Relaxed structures from a DFT study of the reaction Si-N + HCl → Si-Cl + H-N of one molecule with one Si-N bond in amorphous Si2N2O

They can include metastable forms, forms that only their symmetry keeps from distorting, and reference structures, such as a clean host or a free molecule. Many lattices were held, and may come from another functional. Learned potentials proposed many of the starting structures, and made any amorphous part.

A cell of the film after the reaction (1 Cl, 1 H, 44 N, 22 O and 44 Si atoms), relaxed in r2SCAN+rVV10:
112
Lattice="11.0211 -0.1372 0.0608 -0.1372 10.9211 0.0347 0.0607 0.0347 10.7902" pbc="T T T"
Si 1.681 1.709 0.33
N 10.42 7.373 0.255
Si 2.374 8.019 0.432
N 6.621 2.137 0.453
Si 9.267 6.17 0.756
O 5.879 6.984 0.83
N 3.004 0.739 0.932
Si 5.648 3.524 0.917
N 9.778 4.46 0.941
N 3.134 6.543 0.968
Si 6.302 0.567 1.159
O 1.202 2.883 1.33
O 10.012 9.912 1.317
Si 10.741 8.497 1.493
N 1.442 8.771 1.596
Si 0.039 3.873 1.828
O 7.614 0.137 2.034
N 4.539 2.786 2.055
N 8.312 6.765 2.14
N 6.068 4.747 2.186
O 0.956 5.17 2.229
Si 6.601 6.41 2.18
O 5.166 0.191 2.264
Si 3.909 1.231 2.319
Si 2.429 5.847 2.428
O 0.767 0.726 2.854
N 10.6 7.863 3.05
N 10.251 2.84 3.156
Si 4.817 4.051 3.164
O 3.468 4.904 3.201
Si 1.27 8.38 3.262
O 6.054 7.188 3.533
Si 7.609 0.084 3.674
N 2.086 6.958 3.719
Si 9.294 7.004 3.66
Si 10.604 1.273 3.869
N 3.448 0.913 3.963
O 7.728 3.314 4
O 9.434 5.413 3.995
Si 1.799 0.464 4.13
Si 9.241 3.814 4.118
N 9.257 0.199 4.263
N 1.563 9.659 4.327
N 6.364 1.057 4.407
N 7.283 9.445 4.465
O 5.238 3.573 4.654
Si 6.018 8.314 4.723
Si 4.865 0.258 4.888
Si 6.584 2.682 4.945
N 4.659 9.41 4.94
N 0.738 1.431 5.141
N 9.185 7.88 5.265
Si 8.77 9.601 5.282
Si 1.875 6.441 5.365
O 9.719 3.522 5.625
O 2.655 5.08 5.772
N 0.218 6.295 5.944
Si 1.66 9.29 5.965
N 5.529 7.384 6.209
N 2.519 7.815 6.196
Si 4.146 8.372 6.246
Si 10.366 7.558 6.517
N 4.916 0.689 6.585
N 6.941 2.77 6.612
Si 10.379 4.696 6.569
O 2.362 10.618 6.57
Si 0.852 2.137 6.701
N 0.156 9.224 6.658
O 8.868 10.085 6.874
N 0.64 3.867 7.046
Si 2.339 4.127 7.075
N 2.525 2.387 7.167
N 8.849 5.135 7.348
Si 5.886 1.74 7.526
Si 10.315 10.293 7.618
Si 3.667 10.725 7.559
Si 7.498 4.055 7.652
N 10.866 1.05 7.803
Si 5.901 6.748 7.81
N 4.105 9.13 7.781
N 6.091 5.055 7.876
O 7.369 7.366 8.141
N 10.093 7.277 8.213
O 3.278 4.76 8.252
N 4.846 2.688 8.523
Si 8.655 6.449 8.501
O 6.827 0.949 8.581
Si 3.248 2.097 8.694
Si 4.806 4.357 8.788
N 3.426 0.428 9.029
N 4.66 6.938 9.137
Si 3.505 8.229 9.072
N 7.959 3.347 9.175
N 10.688 9.663 9.295
Si 10.54 1.725 9.405
Si 0.066 8.009 9.413
H 0.561 10.31 9.381
O 10.538 3.349 9.491
N 1.779 7.845 9.536
Si 7.56 1.809 9.754
O 2.409 2.691 9.931
N 8.619 5.758 10.042
N 9.068 1.077 10.056
Si 9.223 4.133 10.116
Cl 8.008 9.3 10.318
N 0.415 0.964 10.469
N 5.036 4.61 10.491
N 3.647 9.055 10.586
Si 3.839 10.73 10.599
Si 9.741 10.583 10.651
O 5.474 10.844 10.713
Si 4.718 6.285 10.814

A cell of the film after the reaction (1 Cl, 1 H, 44 N, 22 O and 44 Si atoms), relaxed in r2SCAN+rVV10:
112
Lattice="10.8818 0.0427 0.0285 0.0427 10.5321 -0.1121 0.0285 -0.1121 10.9284" pbc="T T T"
Si 2.896 0.154 0.042
N 9.257 5.29 0.237
Si 0.759 2.418 0.259
Cl 4.714 2.677 0.339
Si 8.999 3.568 0.547
Si 7.218 0.049 0.629
H 6.685 3.762 0.629
Si 2.248 5.084 0.618
Si 5.171 6.138 0.711
N 6.853 6.457 1.272
N 4.721 7.719 1.292
N 3.835 5.211 1.351
O 7.282 1.396 1.503
Si 8.561 6.314 1.502
N 9.383 7.903 1.465
O 6.836 9.393 1.477
N 3.507 10.507 1.502
N 1.877 7.977 1.568
O 1.228 5.439 1.844
Si 3.431 8.746 1.765
N 0.853 2.49 1.883
Si 6.28 7.95 1.933
N 8.967 3.062 2.242
Si 1.427 6.802 2.708
Si 7.745 2.002 2.934
O 0.078 9.734 2.939
Si 10.576 2.908 2.984
Si 10.037 8.447 3.02
Si 3.764 5.279 3.091
O 8.783 5.776 3.059
Si 3.387 0.252 3.332
N 3.686 9.117 3.454
N 6.588 7.981 3.592
N 5.337 5.418 3.711
N 2.804 6.591 3.676
N 10.916 7.129 3.693
N 2.921 4 3.791
N 7.246 0.507 3.921
O 1.945 0.711 3.872
N 6.736 2.892 4.019
O 10.325 1.643 4.069
N 10.876 4.28 4.056
O 8.943 8.874 4.128
Si 0.422 0.309 4.202
Si 9.97 5.736 4.21
Si 7.417 9.37 4.208
N 4.368 1.348 4.271
Si 3.409 7.892 4.566
Si 6.051 1.455 4.713
Si 6.025 6.728 4.655
Si 3.537 2.796 4.829
Si 1.503 4.257 4.846
Si 6.052 4.27 4.771
N 4.768 7.418 5.527
N 6.903 5.54 5.58
N 2.046 2.859 5.676
O 6.846 9.307 5.71
N 4.862 3.471 5.811
N 0.422 10.311 5.76
O 1.278 5.488 5.96
N 9.535 5.856 5.972
N 2.631 8.443 5.965
O 9.118 1.257 6.53
O 8.002 3.492 6.509
N 6.309 1.316 6.59
Si 8.135 5.122 6.681
Si 1.253 9.067 6.651
Si 0.08 6.162 6.876
Si 4.078 8.179 6.857
O 0.306 7.776 7.033
Si 6.367 10.094 7.01
Si 10.579 0.852 7.105
Si 7.896 2.06 7.207
Si 5.032 2.548 7.241
Si 2.073 2.71 7.333
N 4.728 9.718 7.328
N 3.525 1.755 7.551
O 0.623 2.042 7.659
O 6.566 7.172 7.856
O 2.214 4.157 8.071
N 7.612 9.664 8.12
N 1.929 9.886 8.061
Si 3.453 0.147 8.205
O 3.964 7.271 8.222
N 8.036 5.103 8.481
N 10.227 0.037 8.573
N 5.842 3.167 8.595
N 10.779 5.543 8.554
N 7.918 1.704 8.866
Si 7.425 8.17 8.883
Si 5.352 7.057 9.006
Si 8.633 0.161 9.13
Si 6.65 4.509 9.337
Si 1.367 4.894 9.268
Si 0.757 10.127 9.361
Si 9.292 5.804 9.479
O 3.898 0.395 9.732
N 8.794 7.471 9.653
Si 6.456 2.06 9.899
N 5.478 5.637 9.939
O 6.072 8.264 9.873
N 0.328 8.664 10.244
N 2.032 6.183 10.264
O 6.318 0.484 10.352
O 2.892 8.905 10.502
N 1.391 0.762 10.559
O 10.075 2.549 10.636
N 1.554 3.757 10.561
N 8.735 10.028 10.636
N 7.316 3.459 10.741
Si 1.704 7.792 10.79
Si 9.592 8.523 10.812

A cell of the film with the gas or its products, at a minimum along the reaction's path (1 Cl, 1 H, 44 N, 22 O and 44 Si atoms), relaxed in r2SCAN+rVV10:
112
Lattice="10.8818 0.0427 0.0285 0.0427 10.5321 -0.1121 0.0285 -0.1121 10.9284" pbc="T T T"
Si 1.692 7.856 -0.07
Si 9.577 8.581 -0.058
Si 2.862 0.11 0.139
N 9.235 5.257 0.317
Si 0.722 2.383 0.352
Si 8.901 3.54 0.646
Si 7.27 0.049 0.671
Si 2.259 5.035 0.693
Si 5.189 6.111 0.794
H 5.776 3.139 0.987
N 6.861 6.454 1.343
Cl 4.758 2.449 1.446
N 3.853 5.171 1.412
N 4.721 7.69 1.371
N 9.386 7.879 1.534
O 6.799 9.399 1.486
O 7.529 1.318 1.594
Si 8.562 6.285 1.58
N 1.889 7.931 1.636
N 3.474 10.453 1.597
O 1.247 5.394 1.924
Si 3.432 8.7 1.865
N 0.878 2.457 1.972
Si 6.287 7.951 1.984
N 8.982 3.101 2.369
Si 1.445 6.759 2.783
Si 7.814 1.977 3.043
O 0.097 9.701 2.992
Si 10.593 2.899 3.058
O 8.792 5.777 3.149
Si 10.054 8.414 3.086
Si 3.788 5.23 3.162
Si 3.391 0.207 3.432
N 3.688 9.074 3.548
N 6.601 7.965 3.646
N 2.83 6.548 3.745
N 0.056 7.059 3.738
N 5.361 5.377 3.785
O 1.956 0.703 3.937
N 2.95 3.962 3.89
N 7.255 0.468 3.995
O 10.332 1.606 4.124
N 6.763 2.846 4.119
N 10.903 4.258 4.147
O 8.965 8.847 4.2
Si 0.44 0.276 4.251
Si 9.986 5.711 4.294
Si 7.437 9.337 4.279
N 4.374 1.289 4.393
Si 6.056 6.695 4.715
Si 3.434 7.838 4.653
Si 6.062 1.41 4.782
Si 3.56 2.756 4.932
Si 1.528 4.227 4.939
Si 6.075 4.233 4.853
N 4.807 7.385 5.604
N 6.93 5.505 5.651
N 2.066 2.824 5.768
O 6.861 9.262 5.782
N 0.491 10.257 5.805
N 4.893 3.434 5.913
O 1.303 5.456 6.054
N 9.554 5.835 6.058
N 2.668 8.388 6.053
O 9.204 1.178 6.485
O 8.062 3.457 6.565
N 6.359 1.275 6.661
Si 1.299 9.025 6.732
Si 8.152 5.094 6.769
Si 4.112 8.142 6.941
Si 0.099 6.13 6.964
Si 10.645 0.791 7.137
O 0.344 7.742 7.123
Si 6.384 10.051 7.079
Si 7.996 1.986 7.152
Si 5.075 2.501 7.341
Si 2.102 2.665 7.423
N 4.757 9.683 7.445
N 3.561 1.717 7.636
O 0.653 1.982 7.74
O 6.571 7.124 7.932
N 1.981 9.852 8.143
O 2.231 4.112 8.16
N 7.614 9.611 8.191
Si 3.494 0.127 8.333
O 3.974 7.226 8.297
N 10.331 10.454 8.46
N 8.028 5.058 8.563
N 10.785 5.497 8.636
N 5.866 3.078 8.744
N 8.128 1.63 8.8
Si 7.428 8.117 8.962
Si 8.715 0.052 9.129
Si 5.359 7.005 9.083
Si 1.37 4.847 9.35
Si 0.787 10.065 9.424
Si 6.674 4.454 9.505
Si 9.289 5.747 9.559
N 8.803 7.422 9.717
Si 6.824 2.061 9.797
O 3.892 0.454 9.878
O 6.071 8.228 9.942
N 5.476 5.595 10.025
N 2.046 6.134 10.339
N 0.341 8.606 10.307
O 6.366 0.654 10.457
N 1.355 0.713 10.647
N 1.557 3.705 10.641
O 2.89 8.879 10.55
N 8.748 9.971 10.645
O 10.035 2.52 10.772
N 7.305 3.388 10.799

A cell of the film with the gas or its products, at a minimum along the reaction's path (1 Cl, 1 H, 44 N, 22 O and 44 Si atoms), relaxed in r2SCAN+rVV10:
112
Lattice="10.8818 0.0427 0.0285 0.0427 10.5321 -0.1121 0.0285 -0.1121 10.9284" pbc="T T T"
Si 2.87 0.12 0.117
Si 0.693 2.381 0.327
N 9.273 5.271 0.29
Si 7.465 10.469 0.528
Si 8.912 3.565 0.597
Si 2.273 5.009 0.696
Si 5.188 6.048 0.779
N 6.856 6.417 1.319
N 3.881 5.067 1.424
N 4.697 7.64 1.353
O 6.779 9.357 1.434
Si 8.565 6.279 1.548
N 9.396 7.871 1.466
O 8.189 0.916 1.625
N 1.892 7.949 1.61
N 3.503 10.49 1.569
Cl 5.634 2.376 1.765
Si 3.442 8.718 1.832
N 0.759 2.487 1.947
O 1.269 5.402 1.923
Si 6.27 7.914 1.935
N 8.831 3.163 2.321
Si 7.616 1.936 2.767
Si 1.439 6.785 2.764
O 0.132 9.7 2.949
Si 10.456 2.893 3.031
Si 10.042 8.446 3.016
O 8.764 5.826 3.138
Si 3.769 5.234 3.176
Si 3.377 0.248 3.401
H 5.974 3.117 3.414
N 3.682 9.111 3.519
N 6.577 7.973 3.598
N 2.83 6.579 3.719
N 10.913 7.129 3.732
N 7.101 0.542 3.889
O 1.933 0.749 3.873
N 2.914 3.972 3.903
N 5.325 5.384 3.854
O 10.286 1.601 4.096
N 10.83 4.256 4.117
O 8.916 8.962 4.062
Si 0.423 0.299 4.197
N 6.641 2.945 4.216
Si 7.374 9.4 4.159
Si 9.962 5.738 4.269
N 4.319 1.329 4.431
Si 3.429 7.875 4.627
Si 6.047 6.746 4.704
Si 5.995 1.412 4.823
Si 1.457 4.208 4.907
Si 3.499 2.78 4.971
Si 5.98 4.334 5.049
N 4.802 7.44 5.585
N 6.905 5.592 5.709
O 6.822 9.348 5.674
N 1.988 2.814 5.761
N 0.49 10.282 5.762
N 4.788 3.501 6.017
O 1.277 5.455 6.009
N 9.543 5.847 6.043
N 2.651 8.399 6.031
O 9.186 1.211 6.452
O 7.981 3.473 6.521
N 6.32 1.297 6.644
Si 1.281 9.042 6.702
Si 8.151 5.114 6.766
Si 0.096 6.134 6.942
Si 4.088 8.153 6.931
Si 6.359 10.05 7.024
Si 10.633 0.812 7.09
Si 7.969 2 7.13
O 0.335 7.748 7.091
Si 5.025 2.509 7.393
Si 2.062 2.671 7.417
N 4.743 9.693 7.424
N 3.516 1.717 7.634
O 0.615 1.996 7.746
O 6.561 7.107 7.92
O 2.238 4.117 8.142
N 7.598 9.574 8.093
N 1.983 9.85 8.122
Si 3.483 0.129 8.322
O 3.973 7.233 8.287
N 10.338 10.433 8.391
N 8.035 5.032 8.532
N 10.806 5.486 8.612
N 8.105 1.581 8.757
N 5.853 3.041 8.774
Si 7.437 8.104 8.932
Si 8.709 -0.001 9.02
Si 5.36 6.996 9.073
Si 1.388 4.843 9.343
Si 0.782 10.061 9.388
Si 6.685 4.431 9.492
Si 9.303 5.709 9.521
N 8.821 7.367 9.638
Si 6.862 2.049 9.82
O 3.912 0.469 9.863
O 6.089 8.218 9.926
N 5.476 5.576 10.002
N 0.378 8.571 10.239
N 2.081 6.118 10.339
O 2.922 8.883 10.543
N 8.752 9.823 10.47
N 1.35 0.705 10.626
O 6.468 0.668 10.57
N 1.573 3.69 10.63
O 10.034 2.533 10.712
N 7.396 3.399 10.709
Si 1.754 7.737 10.832
Si 9.646 8.391 10.777

A cell of the film after the reaction (1 Cl, 1 H, 44 N, 22 O and 44 Si atoms), relaxed in r2SCAN+rVV10:
112
Lattice="10.8818 0.0427 0.0285 0.0427 10.5321 -0.1121 0.0285 -0.1121 10.9284" pbc="T T T"
Si 2.862 0.134 0.103
Si 0.674 2.39 0.318
N 9.259 5.278 0.279
Si 7.413 10.491 0.523
Si 8.892 3.574 0.59
Si 2.249 5.024 0.677
Si 5.175 6.052 0.761
N 6.845 6.418 1.302
N 4.69 7.644 1.335
N 3.857 5.079 1.393
O 6.775 9.352 1.43
Si 8.554 6.285 1.54
N 9.387 7.877 1.464
O 8.086 1.003 1.584
N 1.886 7.963 1.6
N 3.51 10.502 1.55
Si 3.441 8.726 1.813
N 0.739 2.485 1.94
Cl 5.624 2.574 1.917
O 1.249 5.417 1.91
Si 6.261 7.91 1.927
N 8.813 3.188 2.314
Si 7.51 2.017 2.734
Si 1.432 6.797 2.753
O 0.116 9.719 2.942
Si 10.433 2.902 3.018
Si 10.031 8.46 3.013
Si 3.753 5.228 3.142
O 8.754 5.843 3.133
Si 3.394 0.254 3.384
N 3.694 9.116 3.501
N 6.567 7.953 3.591
N 2.83 6.581 3.698
N 10.911 7.145 3.727
N 7.058 0.511 3.845
N 5.323 5.369 3.795
O 1.948 0.747 3.871
N 2.893 3.977 3.877
O 10.29 1.622 4.108
N 10.81 4.268 4.11
O 8.9 8.96 4.056
Si 7.353 9.393 4.148
Si 0.426 0.316 4.188
Si 9.954 5.758 4.261
N 4.343 1.35 4.404
N 6.902 2.892 4.353
Si 3.433 7.876 4.605
Si 6.042 6.716 4.689
Si 6.018 1.396 4.821
Si 3.493 2.783 4.936
H 7.777 2.94 4.894
Si 1.443 4.214 4.892
Si 5.975 4.293 4.937
N 4.796 7.415 5.57
N 1.99 2.824 5.743
N 6.899 5.529 5.669
O 6.819 9.337 5.673
N 0.484 10.286 5.751
N 4.812 3.472 5.948
O 1.26 5.459 5.997
N 9.524 5.878 6.035
N 2.653 8.408 6.006
O 9.15 1.175 6.468
O 8.108 3.467 6.594
N 6.325 1.29 6.657
Si 1.283 9.047 6.685
Si 8.142 5.128 6.767
Si 0.084 6.146 6.932
Si 4.086 8.149 6.911
Si 6.358 10.043 7.021
Si 10.617 0.803 7.082
O 0.34 7.756 7.082
Si 7.968 1.989 7.185
Si 5.028 2.506 7.358
Si 2.052 2.673 7.398
N 4.736 9.69 7.409
N 3.514 1.723 7.608
O 0.602 1.997 7.719
O 6.547 7.113 7.898
O 2.219 4.116 8.131
N 7.593 9.575 8.096
N 1.974 9.857 8.107
Si 3.477 0.134 8.301
O 3.957 7.233 8.267
N 10.327 10.439 8.393
N 8.012 5.061 8.533
N 10.787 5.494 8.598
N 5.854 3.051 8.741
N 8.089 1.574 8.801
Si 7.423 8.103 8.922
Si 8.701 -0.004 9.036
Si 5.344 6.997 9.054
Si 1.368 4.85 9.328
Si 0.776 10.069 9.381
Si 6.67 4.441 9.481
Si 9.289 5.725 9.517
N 8.811 7.384 9.635
O 3.895 0.48 9.841
Si 6.824 2.056 9.833
O 6.071 8.218 9.909
N 5.454 5.578 9.985
N 0.36 8.589 10.24
N 2.056 6.131 10.322
O 2.907 8.895 10.531
N 8.725 9.843 10.49
N 1.341 0.717 10.615
O 6.389 0.691 10.588
N 1.549 3.702 10.619
O 10.016 2.543 10.703
N 7.365 3.411 10.707
Si 1.736 7.749 10.823
Si 9.625 8.41 10.782

A cell of the film with the gas or its products, at a minimum along the reaction's path (1 Cl, 1 H, 44 N, 22 O and 44 Si atoms), relaxed in r2SCAN+rVV10:
112
Lattice="10.8818 0.0427 0.0285 0.0427 10.5321 -0.1121 0.0285 -0.1121 10.9284" pbc="T T T"
Si 1.688 7.883 -0.079
Si 9.572 8.622 -0.058
Si 2.852 0.124 0.122
Si 0.731 2.413 0.338
N 9.26 5.295 0.301
Si 8.91 3.572 0.606
Si 7.258 0.088 0.657
Si 2.259 5.066 0.682
Si 5.21 6.116 0.786
H 4.885 1.401 1.239
Cl 4.569 2.65 1.238
N 6.875 6.477 1.333
N 3.859 5.187 1.407
N 4.732 7.698 1.364
N 9.384 7.913 1.531
O 6.8 9.424 1.465
O 7.357 1.378 1.589
Si 8.575 6.309 1.565
N 1.896 7.965 1.627
N 3.518 10.466 1.57
O 1.254 5.426 1.917
Si 3.451 8.71 1.857
N 0.881 2.485 1.957
Si 6.299 7.972 1.971
N 8.984 3.084 2.327
Si 1.446 6.792 2.774
Si 7.78 2.022 3.01
Si 10.591 2.911 3.041
O 0.102 9.725 2.985
O 8.801 5.787 3.129
Si 10.054 8.442 3.082
Si 3.788 5.269 3.16
Si 3.403 0.235 3.412
N 3.701 9.104 3.534
N 6.61 7.999 3.634
N 2.833 6.588 3.734
N 0.055 7.084 3.726
N 5.361 5.416 3.776
O 1.965 0.722 3.909
N 2.95 3.998 3.88
N 7.265 0.504 3.987
O 10.351 1.633 4.121
N 6.751 2.885 4.102
N 10.899 4.276 4.129
Si 0.45 0.302 4.241
O 8.971 8.877 4.201
Si 9.989 5.732 4.279
Si 7.444 9.373 4.272
N 4.385 1.327 4.358
Si 3.442 7.873 4.644
Si 6.062 6.731 4.706
Si 6.07 1.444 4.775
Si 6.072 4.269 4.843
Si 3.564 2.788 4.913
Si 1.523 4.245 4.922
N 6.934 5.538 5.639
N 4.813 7.42 5.594
N 2.068 2.843 5.75
O 6.863 9.298 5.773
N 0.498 10.288 5.795
N 4.892 3.464 5.9
O 1.303 5.478 6.033
N 9.558 5.862 6.04
N 2.675 8.423 6.043
O 9.204 1.21 6.478
N 6.359 1.307 6.648
O 8.062 3.489 6.553
Si 1.302 9.055 6.72
Si 8.157 5.126 6.756
Si 0.104 6.157 6.946
Si 4.117 8.172 6.934
Si 10.644 0.821 7.126
Si 7.995 2.019 7.147
O 0.349 7.769 7.104
Si 6.388 10.084 7.073
Si 5.078 2.537 7.333
Si 2.104 2.693 7.407
N 4.76 9.714 7.437
N 3.564 1.747 7.626
O 0.656 2.009 7.728
O 6.562 7.158 7.922
O 2.23 4.141 8.143
N 1.98 9.881 8.133
N 7.614 9.639 8.187
Si 3.495 0.157 8.32
O 3.972 7.254 8.288
N 8.037 5.108 8.542
N 10.328 10.484 8.45
N 10.792 5.535 8.621
N 5.872 3.117 8.725
N 8.116 1.654 8.79
Si 7.422 8.145 8.952
Si 8.712 0.088 9.122
Si 5.356 7.03 9.078
Si 1.374 4.877 9.336
Si 0.784 10.091 9.412
Si 6.694 4.484 9.494
Si 9.297 5.788 9.544
N 8.8 7.465 9.713
Si 6.818 2.108 9.802
O 3.886 0.475 9.868
O 6.066 8.257 9.935
N 5.485 5.62 10.016
N 2.047 6.164 10.33
N 0.337 8.636 10.302
O 6.349 0.68 10.431
O 2.886 8.899 10.531
N 1.353 0.734 10.641
N 1.565 3.735 10.627
O 10.054 2.551 10.744
N 7.357 3.43 10.749
N 8.753 10.028 10.653

A cell of the film after the reaction (1 Cl, 1 H, 44 N, 22 O and 44 Si atoms), relaxed in r2SCAN+rVV10:
112
Lattice="10.8818 0.0427 0.0285 0.0427 10.5321 -0.1121 0.0285 -0.1121 10.9284" pbc="T T T"
Si 2.907 0.157 0.076
N 9.329 5.414 0.202
Si 0.724 2.439 0.265
Si 8.99 3.724 0.433
Si 2.247 5.093 0.652
Si 7.432 0.114 0.838
Si 5.188 6.094 0.754
N 6.873 6.444 1.274
N 3.836 5.157 1.375
N 4.724 7.676 1.378
Si 8.585 6.341 1.511
N 9.383 7.94 1.491
O 6.822 9.37 1.458
N 3.495 -0.002 1.646
N 1.903 8.009 1.591
Cl 5.586 2.92 1.738
Si 3.463 8.755 1.82
N 0.741 2.519 1.887
O 1.232 5.47 1.879
Si 6.301 7.916 1.966
O 7.794 1.077 2.073
N 8.882 3.379 2.143
Si 7.454 2.577 2.615
Si 1.443 6.838 2.738
O 0.051 9.769 2.94
Si 10.458 2.962 2.972
Si 10.014 8.487 3.047
H 6.24 -0.007 3.096
Si 3.752 5.237 3.128
O 8.782 5.884 3.099
Si 3.351 0.29 3.368
N 3.677 9.155 3.501
N 6.601 7.798 3.641
N 2.846 6.607 3.676
N 0.049 7.14 3.697
O 1.895 0.774 3.817
N 5.322 5.276 3.791
N 2.859 4.009 3.853
N 6.518 0.006 4.071
O 10.264 1.688 4.052
N 10.813 4.304 4.078
O 8.894 8.943 4.123
Si 0.381 0.37 4.174
N 6.871 2.753 4.242
Si 9.965 5.793 4.24
N 4.279 1.414 4.329
Si 7.326 9.121 4.404
Si 3.436 7.898 4.588
Si 5.993 6.596 4.706
Si 5.947 1.387 4.804
Si 3.481 2.825 4.906
Si 1.434 4.246 4.879
Si 6.064 4.163 4.883
N 4.785 7.395 5.558
N 1.989 2.862 5.735
N 6.892 5.461 5.655
N 0.485 10.336 5.739
N 4.851 3.422 5.911
O 1.258 5.504 5.967
N 9.524 5.911 5.995
N 2.656 8.434 5.987
O 7.062 9.077 5.982
O 9.146 1.149 6.438
N 6.336 1.252 6.635
O 8.119 3.479 6.59
Si 8.164 5.122 6.729
Si 1.29 9.091 6.651
Si 0.081 6.206 6.887
Si 4.082 8.151 6.891
O 0.323 7.816 7.03
Si 10.601 0.818 7.092
Si 7.972 1.994 7.121
Si 6.388 10.028 7.093
Si 5.039 2.506 7.347
Si 2.046 2.698 7.389
N 4.737 9.693 7.375
N 3.511 1.747 7.612
O 0.596 2.017 7.71
O 6.51 7.197 7.932
O 2.192 4.156 8.101
N 1.972 9.888 8.087
O 3.918 7.242 8.248
Si 3.487 0.148 8.279
N 7.507 9.703 8.337
N 10.307 10.474 8.423
N 8.026 5.186 8.491
N 10.792 5.601 8.564
N 5.867 3.096 8.72
N 8.11 1.648 8.769
Si 7.344 8.169 9.002
Si 5.291 7.028 9.062
Si 8.708 0.098 9.154
Si 1.365 4.918 9.298
Si 6.689 4.518 9.421
Si 0.79 10.109 9.37
Si 9.297 5.888 9.466
N 8.782 7.542 9.679
O 3.964 0.47 9.816
Si 6.874 2.143 9.814
N 5.444 5.604 9.974
O 5.976 8.233 9.965
N 2.053 6.191 10.297
N 0.361 8.65 10.258
O 2.921 8.924 10.504
N 1.398 0.768 10.575
O 10.076 2.614 10.614
N 7.449 3.523 10.625
N 1.572 3.765 10.587
O 6.51 0.855 10.735
N 8.836 10.078 10.692
Si 1.738 7.802 10.818
Si 9.631 8.54 10.845

A cell of the film with the gas or its products, at a minimum along the reaction's path (1 Cl, 1 H, 44 N, 22 O and 44 Si atoms), relaxed in r2SCAN+rVV10:
112
Lattice="11.0211 -0.1372 0.0608 -0.1372 10.9211 0.0347 0.0607 0.0347 10.7902" pbc="T T T"
N 10.399 7.337 0.238
Si 1.745 1.792 0.302
N 6.633 2.033 0.445
Si 2.347 8.016 0.415
Si 9.279 6.144 0.779
O 5.917 6.977 0.839
N 3.03 0.774 0.899
Si 5.685 3.491 0.906
N 9.81 4.461 0.977
N 3.187 6.585 0.971
Si 6.211 0.494 1.122
O 9.871 9.805 1.16
O 1.226 2.916 1.327
Si 10.704 8.449 1.469
N 1.402 8.769 1.579
H 8.443 0.368 1.723
Cl 9.357 1.603 1.755
Si 0.119 3.957 1.879
N 4.574 2.772 2.06
O 1.034 5.279 2.101
O 7.347 10.738 2.054
N 6.13 4.716 2.171
Si 6.631 6.391 2.19
N 8.328 6.772 2.154
O 5.124 0.159 2.257
Si 3.891 1.237 2.324
Si 2.499 5.895 2.421
O 0.786 0.725 2.826
N 10.575 7.874 3.048
Si 4.87 4.051 3.154
O 3.536 4.933 3.185
Si 1.248 8.381 3.256
N 10.596 3.124 3.432
O 6.077 7.157 3.554
N 2.09 6.97 3.718
Si 9.275 7.03 3.7
Si 7.583 0.016 3.765
Si 10.601 1.336 3.784
N 3.435 0.897 3.959
O 7.859 3.216 3.995
Si 1.774 0.451 4.133
O 9.324 5.467 4.118
Si 9.323 3.863 4.234
N 9.246 0.177 4.256
N 1.535 9.646 4.334
N 6.352 1.044 4.376
N 7.288 9.408 4.548
O 5.329 3.585 4.634
Si 6.024 8.276 4.758
Si 4.844 0.238 4.884
Si 6.658 2.667 4.931
N 4.662 9.383 4.94
N 0.721 1.406 5.118
N 9.217 7.894 5.294
Si 8.803 9.604 5.337
Si 1.874 6.429 5.359
O 2.662 5.065 5.744
O 9.645 3.515 5.767
N 0.226 6.267 5.949
Si 1.649 9.275 5.976
N 5.545 7.379 6.248
N 2.522 7.799 6.196
Si 4.144 8.356 6.258
Si 10.384 7.529 6.549
O 2.376 10.608 6.544
N 4.923 0.673 6.572
N 6.963 2.749 6.614
Si 10.39 4.689 6.644
Si 0.872 2.114 6.664
N 0.173 9.188 6.716
O 8.888 10.093 6.902
N 2.556 2.381 7.127
N 0.663 3.847 7.069
Si 2.36 4.12 7.054
N 8.845 5.121 7.408
Si 5.892 1.726 7.512
Si 3.664 10.716 7.547
Si 7.518 4.024 7.679
Si 10.322 10.24 7.714
N 10.908 1.025 7.767
N 4.092 9.12 7.788
N 6.129 5.055 7.905
Si 5.928 6.754 7.853
O 3.311 4.762 8.22
N 10.124 7.182 8.225
O 7.382 7.39 8.249
N 4.872 2.689 8.506
Si 8.662 6.424 8.548
O 6.804 0.898 8.566
Si 3.271 2.109 8.658
Si 4.826 4.357 8.787
N 3.443 0.446 9.009
Si 3.472 8.21 9.068
N 7.971 3.278 9.211
N 4.665 6.937 9.152
Si 10.54 1.716 9.305
N 10.46 9.563 9.303
Si 0.035 8.058 9.402
O 10.514 3.318 9.518
N 1.759 7.815 9.536
Si 7.615 1.7 9.724
N 9.102 0.86 9.882
O 2.466 2.751 9.9
N 8.585 5.719 10.088
Si 9.216 4.108 10.167
N 0.506 1.033 10.402
N 5.059 4.598 10.498
N 3.608 9.06 10.571
Si 3.818 10.718 10.563
Si 10.131 10.659 10.574
O 5.484 10.722 10.677
Si 4.746 6.29 10.819
